Calculated properties

* filled skutterudite Ru4CeP12, 6 GPa: DFT-LDA (remark: doubtful: the gap is so narrow that the bands may be crossed or inverted) calculated Eg^dir 0.174 eV [observed: Ru4CeP12 (filled skutterudite, Im-3) at ambient pressure: band gap = 0.09 eV (resistivity)]
* orthorhombic indium(I) bromide (space group Cmcm, orthorhombic), +1% [100] uniaxial strain: DFT-LDA lowest optical-branch frequency at the BZ center (negative for an imaginary mode) 23.49 cm⁻¹